Computed values

When a C atom (in C10H15Sr; bonded to 3 C and Sr; one of 5 alike) of reacted Sr(C5Me5)2 (split into C10H15Sr (on O) and C10H16 (with H from the slab, with no bond to the surface)) on SiO2(101) (α-cristobalite, single SiOH: 4.9 nm⁻²) (surface concentration Γ = 0.61 nm⁻²) is calculated with PBEsol ΔSCF on r²SCAN+rVV10 geometries (remark: not checked against measurements; other products may be lower), the core-level C 1s binding-energy shift (relative to C bonded to 3 C and Sr in gaseous Sr(C5Me5)2) is -0.27 eV.

When a C atom (in C11H10Co2O5; bonded to O and Co, and to Cu of the surface; C-O 1.17 Å, C-Co 1.84 Å, C-surface Cu 2.05 Å; one of 2 alike) of the adsorbed product of the step CCTBA → CO* + C11H10Co2O5* (CCTBA dissociates at its Co-C bond) on bare Cu(111) slab (surface concentration Γ = 1.14 nm⁻²) is calculated with r²SCAN ΔSCF on r²SCAN+rVV10 geometries (remark: not checked against measurements; the product may have lower forms), the core-level C 1s binding-energy shift (relative to C bonded to O and Co in gaseous CCTBA, a mean over 6 such atoms, after adding the adsorbate-free surface's work function) is -2.33 eV, the initial-state part of the C 1s shift (relative to C bonded to O and Co in gaseous CCTBA, a mean over 6 such atoms, after adding the adsorbate-free surface's work function) is 0.47 eV and the final-state (screening) part of the C 1s shift (relative to C bonded to O and Co in gaseous CCTBA, a mean over 6 such atoms, after adding the adsorbate-free surface's work function) is -2.80 eV.

When a C atom (in C6H17N2Si; bonded to 3 H and N; C-N 1.49 Å) of reacted SiMe2(NMe2)2 (split into C6H17N2Si (on N and Si) and H (on N)) on bare β-Si3N4(0001) (coverage 0.67 per nm²) is calculated with r²SCAN ΔSCF on r²SCAN+rVV10 geometries (remark: not checked against measurements; the surface is metastable, as it has a lower form; other products may be lower), the C 1s BE shift referenced to C attached to 3 H and one N in BDMADMS vapor is -0.37 eV, the initial-state contribution to the C 1s core-level shift relative to C bonded to 3 H and N in gas-phase SiMe2(NMe2)2 is 0.90 eV and the final-state screening contribution to the C 1s core-level shift vs C bound to 3 H and one N in gaseous bis(dimethylamino)dimethylsilane is -1.27 eV.

When the Ge-N pair (Ge_C–N_C) in diamond (carbon) (charge +1, atom: C with 1 N at 1.52 Å and 3 C at 1.52 to 1.56 Å, 1.5 Å from the defect) is calculated with r²SCAN ΔSCF (remark: such values missed their lab check; one k-point can split like atoms by about 0.3 eV), the C 1s core-level shift relative to the perfect crystal is 2.21 eV, the initial-state component of the carbon 1s XPS chemical shift, referenced to the defect-free host is 2.25 eV and the final-state term of the C 1s CLS (referenced to the defect-free bulk) is -0.04 eV.

When a C atom (in C8H13Pt; bonded to 3 H and C) of reacted Pt(MeCp)Me3 (split into C8H13Pt (on Ga and N) and CH3 (on Ga)) on bare (10-10) face of GaN (surface concentration Γ = 1.01 nm⁻²) is calculated with HSE06 ΔSCF on r²SCAN+rVV10 geometries (remark: not checked against measurements; other products may be lower), the core-level C 1s binding-energy shift (relative to C bonded to 3 H and C in gaseous Pt(MeCp)Me3) is -0.57 eV.

When a C atom (in C10H8Mg; bonded to H and 2 C, and to 3 Ta of the surface) of reacted MgCp2 (split into C10H8Mg (on Ta) and 2 × H (on Ta)) on bare Ta(110) slab (surface concentration Γ = 0.81 nm⁻²) is calculated with RPBE ΔSCF on r²SCAN+rVV10 geometries (remark: not checked against measurements; other products may be lower), the core-level C 1s binding-energy shift (relative to C bonded to H, 2 C and Mg in gaseous MgCp2, after adding the adsorbate-free surface's work function) is -0.55 eV.

When a C atom (bonded to H, 2 C and Ru; one of 7 alike) of intact adsorbed Ru(EtCp)2 on bare monoclinic ZrO2(-111) (coverage 0.75 per nm²) is calculated with r²SCAN ΔSCF on r²SCAN+rVV10 geometries (remark: not checked against measurements), the core-level C 1s binding-energy shift (relative to C bonded to H, 2 C and Ru in gaseous Ru(EtCp)2, a mean over 7 such atoms) is 0.18 eV, the initial-state part of the C 1s shift (relative to C bonded to H, 2 C and Ru in gaseous Ru(EtCp)2, a mean over 7 such atoms) is 0.99 eV and the final-state (screening) part of the C 1s shift (relative to C bonded to H, 2 C and Ru in gaseous Ru(EtCp)2, a mean over 7 such atoms) is -0.81 eV.

When a C atom (in C6H17HfN2O; bonded to 3 H and N; one of 2 alike) of the adsorbed product of the step O-Hf(NEtMe)3* + H2O → O-Hf(NEtMe)2(OH)* + HNEtMe (earlier: Hf(NEtMe)4 binds at O-H and loses NEtMe as HNEtMe) on hydroxylated α-Al2O3(0001), with 15.3 bridging OH per nm² (coverage 0.73 per nm²) is calculated with r²SCAN ΔSCF on r²SCAN+rVV10 geometries (remark: not checked against measurements; the product may have lower forms), the C 1s core-level shift (CLS) vs. C bonded to 3 H and N in gas-phase TEMAH, averaged over 4 such atoms is -1.31 eV, the ΔBE_initial(C 1s) vs. C bonded to 3 H and N in gas-phase Hf(NEtMe)4, 4-atom mean is -0.62 eV and the final-state (screening) contribution to the C 1s core-level shift relative to C bonded to 3 H and N in gaseous Hf(NEtMe)4, a mean over 4 such atoms is -0.69 eV.

When a C atom (bonded to 3 H and C) of intact adsorbed EtI on bare W(110) slab (surface concentration Γ = 0.88 nm⁻²) is calculated with r²SCAN ΔSCF on r²SCAN+rVV10 geometries (remark: not checked against measurements; at best metastable, as a reacted form is lower), the core-level C 1s binding-energy shift (relative to C bonded to 3 H and C in gaseous EtI, after adding the adsorbate-free surface's work function) is -1.28 eV, the initial-state part of the C 1s shift (relative to C bonded to 3 H and C in gaseous EtI, after adding the adsorbate-free surface's work function) is 0.94 eV and the final-state (screening) part of the C 1s shift (relative to C bonded to 3 H and C in gaseous EtI, after adding the adsorbate-free surface's work function) is -2.22 eV.

When a C atom (in C2H6Al; bonded to 3 H and Al; C-Al 1.95 Å) of the adsorbed product of the step O-H* + AlMe3 → O-AlMe2* + CH4 on hydroxyl-covered anatase TiO2(001) with a terminal OH density of 4.7 × 10¹⁴ cm⁻² (surface concentration Γ = 0.78 nm⁻²) is calculated with PBEsol ΔSCF on r²SCAN+rVV10 geometries (remark: not checked against measurements; the real surface's full reconstruction is left out; the product may have lower forms), the ΔBE(C 1s) vs. C bonded to 3 H and Al in AlMe3(g) is -1.45 eV.

We ran r²SCAN ΔSCF on r²SCAN+rVV10 geometries on a C atom (in CHO; bonded to H and O, and to O of the surface) of reacted HCOOH (split into OH (on Zn) and CHO (on O and Zn)) on hydroxylated wurtzite ZnO(0001), with 5.6 bridging OH per nm² (coverage 0.92 per nm²) (remark: not checked against measurements; the slab has an unscreened polarization field; other products may be lower; less sure, as electrons probably drifted into a level that the hole pulls down) and found that its ΔEb(C 1s) relative to the C site with bonds to H and 2 O in an isolated HCOOH molecule is -3.88 eV and its CLS_FS of C 1s with respect to C bonded to H and 2 O in gaseous HCOOH is -2.46 eV.

When a C atom (bonded to 1 C at 1.58 Å and 3 Si at 1.91 to 1.95 Å; 1.7 Å from the defect's centre; 3.2 Å into the 4H-SiC from the interface at the C face (000-1) of 4H-SiC) at a Si vacancy (charge +1; spin moment 1 μB; 3.8 Å into the 4H-SiC from the interface at the C face (000-1) of 4H-SiC) in a stack of SiO2/4H-SiC stack with (0001) and (000-1) interfaces is calculated with HSE06 ΔSCF (remark: atoms' shifts narrowly missed their lab check; one small model of the interface; the mean of any spin-split line; atoms move off their sites), the C 1s chemical shift relative to the same atom in the absence of the defect is 1.12 eV.

When a C atom (bonded to O and 2 C, and to O of the surface) of intact adsorbed acetylacetone (enol) on bare hexagonal La2O3(0001) (coverage 0.83 per nm²) is calculated with r²SCAN ΔSCF on r²SCAN+rVV10 geometries (remark: not checked against measurements; at best metastable, as a reacted form is lower; a little less sure, as it converged slowly), the C 1s BE relative to C coordinated to O and 2 C in acetylacetone vapor (1.31, 1.38 and 1.49 Å from the adjacent heavy atoms) is -0.59 eV and the final-state (screening) part of the C 1s shift (relative to C bonded to O and 2 C in gaseous Hacac, 1.31, 1.38 and 1.49 Å from its heavy neighbours) is -1.05 eV.

When a C atom (in C2H6N; bonded to 3 H and N; C-N 1.45 Å) of reacted HfCp(NMe2)3 (split into C9H17HfN2 (on Al and N) and C2H6N (on Al)) on bare (10-10) face of AlN (surface concentration Γ = 0.59 nm⁻²) is calculated with HSE06 ΔSCF on r²SCAN+rVV10 geometries (remark: not checked against measurements; other products may be lower), the carbon 1s binding energy relative to that of C bonded to 3 H and one N in cyclopentadienyl tris(dimethylamino)hafnium vapour is -0.84 eV.

We ran PBEsol ΔSCF on r²SCAN+rVV10 geometries on a C atom (in C7H9Mn; bonded to 3 C and Mn) of the adsorbed product of the step Si-H* + Mn(EtCp)2 → Si-Mn(EtCp)* + EtCpH on H–Si(100)(2×1) with one Si–H bond per dimer atom (surface concentration Γ = 0.85 nm⁻²) (remark: not checked against measurements; the free molecule's spin state is unsure; the product may have lower forms) and found that its ΔBE(C 1s) vs. gas-phase CH4 (reference C bonded to 4 H) is -1.17 eV.

When a C atom (in C5H7O2; bonded to O and 3 C; one of 2 alike) of reacted acetylacetone (enol) (split into C5H7O2 (on C and Si) and H (on C)) on 4H-SiC slab with a bare (11-20) face (surface concentration Γ = 0.93 nm⁻²) is calculated with r²SCAN ΔSCF on r²SCAN+rVV10 geometries (remark: not checked against measurements; other products may be lower), the carbon 1s core-level binding-energy shift relative to C bonded to O and 2 C in gaseous Hacac, C-O 1.25 Å, C-C 1.43 to 1.50 Å is -1.75 eV, the initial-state part of the C 1s shift (relative to C bonded to O and 2 C in gaseous Hacac, C-O 1.25 Å, C-C 1.43 to 1.50 Å) is -0.01 eV and the final-state (screening) part of the C 1s shift (relative to C bonded to O and 2 C in gaseous Hacac, C-O 1.25 Å, C-C 1.43 to 1.50 Å) is -1.74 eV.

We ran PBEsol ΔSCF on r²SCAN+rVV10 geometries on a C atom (bonded to 3 H and N; one of 6 alike) of intact adsorbed HfCp(NMe2)3 on bare (001) surface of monoclinic HfO2 (surface concentration Γ = 0.95 nm⁻²) (remark: not checked against measurements; the surface is metastable, as it has a lower form; partly dissociated, with a bond stretched by over 18%; a bond of the surface opens) and found that its carbon 1s binding energy relative to that of C bonded to 3 H and one N in cyclopentadienyl tris(dimethylamino)hafnium vapour is -0.19 eV.

When a C atom (bonded to 2 H, N and C) of intact adsorbed HNEtMe on bare Ir(111) slab (surface concentration Γ = 0.98 nm⁻²) is calculated with r²SCAN ΔSCF on r²SCAN+rVV10 geometries (remark: not checked against measurements), the core-level C 1s binding-energy shift (relative to C bonded to 2 H, N and C in gaseous HNEtMe, after adding the adsorbate-free surface's work function) is -0.26 eV, the initial-state part of the C 1s shift (relative to C bonded to 2 H, N and C in gaseous HNEtMe, after adding the adsorbate-free surface's work function) is 2.09 eV and the final-state (screening) part of the C 1s shift (relative to C bonded to 2 H, N and C in gaseous HNEtMe, after adding the adsorbate-free surface's work function) is -2.35 eV.

We ran r²SCAN ΔSCF on r²SCAN+rVV10 geometries on a C atom (bonded to H, O and 2 C; one of 4 alike) of intact adsorbed Ti(OiPr)4 on bare Mo(110) slab (surface concentration Γ = 0.65 nm⁻²) (remark: not checked against measurements) and found that its core-level C 1s binding-energy shift (relative to C bonded to H, O and 2 C in gaseous Ti(OiPr)4, after adding the adsorbate-free surface's work function) is -0.38 eV, its initial-state part of the C 1s shift (relative to C bonded to H, O and 2 C in gaseous Ti(OiPr)4, after adding the adsorbate-free surface's work function) is 1.69 eV and its final-state (screening) part of the C 1s shift (relative to C bonded to H, O and 2 C in gaseous Ti(OiPr)4, after adding the adsorbate-free surface's work function) is -2.07 eV.

We ran PBEsol ΔSCF on r²SCAN+rVV10 geometries on a C atom (bonded to 3 H and In; one of 3 alike) of intact adsorbed InMe3 on adsorbate-free (111) surface of CoSi2 with Si/Co/Si as its top three atomic layers (surface concentration Γ = 0.91 nm⁻²) (remark: not checked against measurements; at best metastable, as a reacted form is lower) and found that its C 1s CLS (ref.: C bonded to 3 H and In in InMe3 gas, WF of adsorbate-free surface added) is -2.19 eV.

We ran r²SCAN ΔSCF on r²SCAN+rVV10 geometries on a C atom (in C4H10Ga; bonded to 3 H and C; C-C 1.53 Å) of the adsorbed product of the step O-H* + GaEt3 → O-GaEt2* + C2H6 on β-phase Ga2O3 (010) facet with a hydroxyl layer of 5.8 terminally bound and 5.8 bridge-bonded OH per nm² (surface concentration Γ = 0.73 nm⁻²) (remark: not checked against measurements; the product may have lower forms) and found that its C 1s core-level shift with respect to C bound to 3 H and one C in gas-phase triethylgallium is -0.44 eV, its initial-state part of the C 1s shift (relative to C bonded to 3 H and C in gaseous GaEt3) is 0.61 eV and its core-hole screening (final-state) term of the C 1s binding energy shift w.r.t. C with 3 H and one C neighbors in gas-phase TEGa is -1.05 eV.

We ran r²SCAN ΔSCF on r²SCAN+rVV10 geometries on a C atom (bonded to O and 2 C) of intact adsorbed acetylacetone (enol) on bare Pt(111) slab (surface concentration Γ = 0.94 nm⁻²) (remark: not checked against measurements) and found that its core-level C 1s binding-energy shift (relative to C bonded to O and 2 C in gaseous Hacac, 1.31, 1.38 and 1.49 Å from its heavy neighbours, after adding the adsorbate-free surface's work function) is -1.34 eV, its initial-state part of the C 1s shift (relative to C bonded to O and 2 C in gaseous Hacac, 1.31, 1.38 and 1.49 Å from its heavy neighbours, after adding the adsorbate-free surface's work function) is 2.13 eV and its final-state (screening) part of the C 1s shift (relative to C bonded to O and 2 C in gaseous Hacac, 1.31, 1.38 and 1.49 Å from its heavy neighbours, after adding the adsorbate-free surface's work function) is -3.47 eV.

When a C atom (in C2H6Si; bonded to 3 H and Si, and to Ta of the surface) of reacted SiMe3Cl (split into C2H6Si (on Ta), CH3 (on Ta) and Cl (on Ta)) on bare θ-TaN(0001), ending in Ta (surface concentration Γ = 1.12 nm⁻²) is calculated with r²SCAN ΔSCF on r²SCAN+rVV10 geometries (remark: not checked against measurements; the surface is metastable, as it has a lower form; other products may be lower), the C 1s CLS (reference: C bonded to 3 H and Si in gaseous SiMe3Cl, adsorbate-free surface WF added) is -1.21 eV, the initial-state part of the C 1s shift (relative to C bonded to 3 H and Si in gaseous SiMe3Cl, after adding the adsorbate-free surface's work function) is 1.78 eV and the final-state (screening) part of the C 1s shift (relative to C bonded to 3 H and Si in gaseous SiMe3Cl, after adding the adsorbate-free surface's work function) is -2.99 eV.

We ran HSE06 ΔSCF on r²SCAN+rVV10 geometries on a C atom (in C4H12NSi; bonded to 3 H and C; one of 2 alike) of the adsorbed product of the step Ge-H* + SiH2(NEt2)2 → Ge-SiH2(NEt2)* + HNEt2 on H–Ge(100)(2×1) with one Ge–H bond per dimer atom (surface concentration Γ = 0.78 nm⁻²) (remark: not checked against measurements; the product may have lower forms) and found that its core-level C 1s binding-energy shift relative to C bonded to 3 H and C in gaseous SiH2(NEt2)2 is -0.73 eV.

When a C atom (bonded to 3 H and N; one of 6 alike) of intact adsorbed HfCp(NMe2)3 on uncovered (100) face of Si0.5Ge0.5, reconstructed into asymmetric dimers with primitive (2×2) periodicity (surface concentration Γ = 0.82 nm⁻²) is calculated with PBEsol ΔSCF on r²SCAN+rVV10 geometries (remark: not checked against measurements; one random arrangement of the alloy; partly dissociated, with a bond stretched by over 18%; at best metastable, as a reacted form is lower), the carbon 1s binding energy relative to that of C bonded to 3 H and one N in cyclopentadienyl tris(dimethylamino)hafnium vapour is -0.76 eV.

We ran PBEsol ΔSCF on r²SCAN+rVV10 geometries on a C atom (in C6H6N; bonded to H and 2 C; one of 5 alike) of the adsorbed product of the step OH* + aniline → NHPh* + H2O on OH-terminated bixbyite In2O3(111) with a bridging OH density of 3.4 nm⁻² (surface concentration Γ = 0.56 nm⁻²) (remark: not checked against measurements; the product may have lower forms) and found that its core-level C 1s binding-energy shift (relative to C bonded to H and 2 C in gaseous aniline, C-C 1.39 to 1.40 Å) is -1.37 eV.